* bare TiN(100) surface, surface Ti atom (bonded to 5 N, and to O of the adsorbate; 0.1 Å below the adsorbate-free surface's top heavy atom) beside intact adsorbed H2O, coverage 0.86 per nm²: RPBE ΔSCF on r²SCAN+rVV10 geometries (remark: its lab check passed, but had no case like this) Ti 2p3/2 relative binding energy (substrate line set to zero) 0.11 eV
* hydroxylated anatase TiO2(001), with 4.7 terminal OH per nm², surface Ti atom (bonded to 6 O; 1.4 Å below the adsorbate-free surface's top heavy atom) beside the adsorbed product of the step O-Ti(OiPr)3* + H2O → O-Ti(OH)(OiPr)2* + iPrOH (earlier: Ti(OiPr)4 binds at O-H and loses OiPr as iPrOH), coverage 0.78 per nm²: PBEsol ΔSCF on r²SCAN+rVV10 geometries (remark: its lab check passed, but had no case like this; the real surface's full reconstruction is left out; the product may have lower forms; less sure for a transition metal in a compound) Ti 2p3/2 relative binding energy (substrate line set to zero) -0.28 eV
* bare C54-phase TiSi2(001), surface Ti atom (bonded to 8 Si, and to F of the adsorbate; 0.1 Å above the adsorbate-free surface's top heavy atom; one of 2 alike) beside reacted hexafluorobutadiene (split into C4F3 (on Si and Ti) and 3 × F (on Ti)), coverage 0.64 per nm²: PBEsol ΔSCF on r²SCAN+rVV10 geometries (remark: its lab check passed, but had no case like this; the thin slab distorts; the surface is metastable, as it has a lower form; other products may be lower) Ti 2p3/2 relative binding energy (substrate line set to zero) 1.04 eV